According to r2SCAN+rVV10, SnO$_6$N$_2$ (Pca2$_1$, orthorhombic) has a volume per atom of 12.1 A^3/atom.
At the PBEsol level, InPd$_{14}$CoTh$_4$ (C2/m, monoclinic) shows a G of 59 GPa and a modulus of elasticity of 158 GPa.
At the r2SCAN+U+rVV10 level, Cr2Os2O11 (R-3m) shows a largest atomic magnetic moment of 0.52 μ_B, a saturation magnetic polarisation J$_s$ of 0.00 T and an energy advantage of parallel spin alignment over the best alternative arrangement of -46 meV per magnetic atom.
At the r2SCAN level, Al$_3$CrMo$_2$Ge$_3$ (Fdd2, orthorhombic) shows a volume per atom of 14.8 A^3/atom.
According to r2SCAN+rVV10, RuCu$_2$Te$_3$ (Pm, monoclinic) has a calculated energy band gap of 0.00 eV.
At the r2SCAN+rVV10 level, CaSnGe6Se8 (Immm) shows a mass density of 5.50 g cm⁻³, a cohesion energy of 3.67 eV per atom and a DOS at E$_F$ of 0.012 per eV per atom.
According to r2SCAN, harmonic, HfRuB2 (Pnma) has a softest optical mode frequency at the Γ point (r2SCAN, negative for an unstable mode) of 95 1/cm, a highest zone-centre mode frequency from r²SCAN, neglecting LO–TO splitting of 885 1/cm, a r2SCAN frequency of the softest cell-doubling mode (imaginary shown as negative) of 75 1/cm, a softest unstable phonon frequency calculated with the r2SCAN functional (negative, or 0 if there is none) of 0 1/cm, a phonon cutoff frequency from r2SCAN of 885 1/cm and a mean vibrational frequency from the r²SCAN functional of 381 1/cm.
At the r2SCAN level, MnSr$_2$OS$_3$ (P-1, triclinic) shows a largest atomic magnetic moment of 4.15 μ_B, a saturation magnetic polarisation J$_s$ of 0.00 T and an energy advantage of parallel spin alignment over the best alternative arrangement of -70 meV per magnetic atom.